cyclo[C(C)CCHCHCHCH] adsorbed on Mo(110) precovered with 10.7 O per nm², supercell area of 1.12 nm² by rev-vdW-DF2 (remark: the layer has a lower arrangement that the search missed) => shortest C–Mo bond length between adsorbate and surface 2.10 Å, maximum C–C bond distance in the adsorbate 1.46 Å